Simulation summary

Q: What does CHGNet 0.3.0+D3(BJ) (machine-learned potential) give for Sc3In2AlN6 (P3m1) (+1.5% biaxial strain in the (0001) plane, other dimensions held)?
A: The E_strain is 6.333 meV atom⁻¹ and the ⟨σ∥⟩ (tension positive) is 5.570 GPa.